DFT results

[r2SCAN meta-GGA] MgSb2S4(103) surface (space group Pnma, orthorhombic): surface energy = 0.3 J/m²